Crystal & Symmetry & Case & Theory & Density of states within about 0.2 eV of the Fermi energy [states/eV per atom] \\
\hline
Fe2YGeP & I4mm, tetragonal & ε = +2.4% along [110], all other strain components zero & TPSS & 0.531 \\
Nb6CoRh & Pm-3 & - & mTASK & 0.626 \\
Al4NiCuRu2 & P4mm, tetragonal & - & HISS+SOC & 0.221 \\
InYb3C & Pm-3m, cubic & ε_[111] = -1%, uniaxial & SCAN & 1.438 \\